Computed values

* NiAu7 in I4/mmm: EAM (force field) (remark: doubtful) G_Hill 33.39 GPa, modulus of elasticity (Hill average) 93.99 GPa, elastic tensor component C11 193.3 GPa, elastic tensor component C12 157.2 GPa, elastic tensor component C44 50.30 GPa, Γ-point frequency of the computational cell's topmost phonon branch 136.7 cm^-1
* Ag2 Ca1 Cl4 in C2/m, #12, fixed Ag2CaBr4 cell: PET-OMAD-S (machine-learned potential) G_Hill 5.98 GPa, modulus of elasticity (Hill average) 15.22 GPa, polycrystalline Poisson's ratio ν (Hill average) 0.272, polycrystalline longitudinal elastic wave velocity v_l 2.417 km s⁻¹, aggregate shear-wave velocity V_S 1.352 km s⁻¹, Debye temperature from elastic wave velocities 146.1 K
* O6 Ru2 Sr1 in P6_3/mcm, #193: MACE-MPA-0 (machine-learned potential) G_Hill 27.06 GPa, modulus of elasticity (Hill average) 72.87 GPa, elastic tensor component C11 153.0 GPa, elastic tensor component C12 97.03 GPa, elastic tensor component C13 38.47 GPa, elastic tensor component C33 99.30 GPa
* MnFe2MgN in P4/mmm: LDA (remark: doubtful) G_Hill 134.9 GPa, modulus of elasticity (Hill average) 337.8 GPa, elastic tensor component C11 431.8 GPa, elastic tensor component C12 113.4 GPa, elastic tensor component C13 115.9 GPa, elastic tensor component C33 492.5 GPa
* Co2 Ir1 Si2 in P3m1, #156: PET-OMat-S (machine-learned potential) G_Hill 32.02 GPa, modulus of elasticity (Hill average) 90.43 GPa, elastic tensor component C11 199.6 GPa, elastic tensor component C12 181.5 GPa, elastic tensor component C13 139.5 GPa, elastic tensor component C33 225.8 GPa
* As1 Rh1 Th1 in F-43m, #216: MACE-MPA-0 (machine-learned potential) G_Hill 36.95 GPa, modulus of elasticity (Hill average) 101.7 GPa, elastic tensor component C11 191.1 GPa, elastic tensor component C12 109.7 GPa, elastic tensor component C44 34.66 GPa, polycrystalline Poisson's ratio ν (Hill average) 0.376
* Ag5 Sn2 in P4/mmm, #123: MACE-MPA-0 (machine-learned potential) G_Hill 8.44 GPa, modulus of elasticity (Hill average) 24.15 GPa, elastic tensor component C11 72.26 GPa, elastic tensor component C12 44.34 GPa, elastic tensor component C13 59.16 GPa, elastic tensor component C33 60.69 GPa
* Ba1 Li1 S1 Se2 Y1 in Cmcm, #63: SevenNet-l3i5+D3(BJ) (machine-learned potential) G_Hill 26.39 GPa, modulus of elasticity (Hill average) 66.91 GPa, polycrystalline Poisson's ratio ν (Hill average) 0.268, polycrystalline longitudinal elastic wave velocity v_l 4.197 km s⁻¹, aggregate shear-wave velocity V_S 2.364 km s⁻¹, Debye temperature from elastic wave velocities 268.5 K
* Ag1 Co7 in P-6m2, #187: MACE-MPA-0 (machine-learned potential) G_Hill 70.28 GPa, modulus of elasticity (Hill average) 186.1 GPa, elastic tensor component C11 279.2 GPa, elastic tensor component C12 134.4 GPa, elastic tensor component C13 108.9 GPa, elastic tensor component C33 324.2 GPa
* Al1 B4 P3 Sb2 in Imm2, #44: PET-MAD-S 1.6 (machine-learned potential) G_Hill 82.58 GPa, modulus of elasticity (Hill average) 202.1 GPa, polycrystalline Poisson's ratio ν (Hill average) 0.224, Vickers hardness predicted by an empirical model 12.47 GPa, polycrystalline longitudinal elastic wave velocity v_l 7.331 km s⁻¹, aggregate shear-wave velocity V_S 4.373 km s⁻¹
* Co5 Ni2 Pt1 in I4/mmm, #139: EAM (force field) G_Hill 62.78 GPa, modulus of elasticity (Hill average) 169.0 GPa, elastic tensor component C11 228.0 GPa, elastic tensor component C12 161.1 GPa, elastic tensor component C13 162.2 GPa, elastic tensor component C33 221.7 GPa
* Co2 Pt1 Si4 Ti1 in Pm, #6: MACE-MPA-0 (machine-learned potential) G_Hill 51.69 GPa, modulus of elasticity (Hill average) 139.5 GPa, polycrystalline Poisson's ratio ν (Hill average) 0.349, polycrystalline longitudinal elastic wave velocity v_l 5.533 km s⁻¹, aggregate shear-wave velocity V_S 2.664 km s⁻¹, Debye temperature from elastic wave velocities 374.6 K
* Ag3 H1 Se1 in Pm-3m, #221: LDA G_Hill 24.49 GPa, modulus of elasticity (Hill average) 68.77 GPa, elastic tensor component C11 141.8 GPa, elastic tensor component C12 108.0 GPa, elastic tensor component C44 31.44 GPa, polycrystalline Poisson's ratio ν (Hill average) 0.404
* As2 Fe1 Rh1 Sr1 in F222, #22, F222 ordering: PET-OMat-S (machine-learned potential) G_Hill 32.51 GPa, modulus of elasticity (Hill average) 84.37 GPa, Γ-point frequency of the computational cell's topmost phonon branch 298.9 cm^-1, total energy with respect to the I-4m2-ordered phase -24.04 meV/atom, polycrystalline Poisson's ratio ν (Hill average) 0.298, polycrystalline longitudinal elastic wave velocity v_l 4.080 km s⁻¹
* Al1 Cr4 N3 in P6_3/mmc, #194: MACE-MPA-0 (machine-learned potential) G_Hill 84.48 GPa, modulus of elasticity (Hill average) 214.0 GPa, elastic tensor component C11 248.1 GPa, elastic tensor component C12 82.13 GPa, elastic tensor component C13 111.4 GPa, elastic tensor component C33 275.6 GPa
* Hf2WV2Se10 in P-3m1: LDA (remark: doubtful) G_Hill 34.41 GPa, modulus of elasticity (Hill average) 82.44 GPa, elastic tensor component C11 125.9 GPa, elastic tensor component C12 15.81 GPa, elastic tensor component C13 23.93 GPa, elastic tensor component C33 55.27 GPa